Calculated properties

HSE06 on r²SCAN geometries run on low-density a-InGaZnO₄ (ρ = 5.53 g/cm³), O atom (bonded to 3 In; 2.94 Å from the defect) at an O vacancy holding one H (charge -1; as H on metal; the missing O was bonded to 3 In and 1 Ga; nearest metals Zn at 1.4 Å, In at 1.8 Å, In at 2.3 Å, Ga at 3.0 Å and Ga at 3.5 Å) (remark: such values missed their lab check; a learned potential made the glass; metals trap two of the electrons, and in HSE06 such forms are almost never as stable as charge +1; includes a lasting rearrangement of the glass) finished: quadrupole coupling C_Q of ¹⁷O = 5.35 MHz